Computed values

TaWMoN3 in R3 by r2SCAN meta-GGA -> lattice constant a 5.017 angstrom, length of lattice vector c 8.587 angstrom, calculated density 13.38 g/cm3, mean nearest-neighbour (NN) spacing 2.192 angstrom, smallest first-neighbour distance of tungsten 2.187 angstrom, distance from W to its farthest first-shell neighbor 2.208 angstrom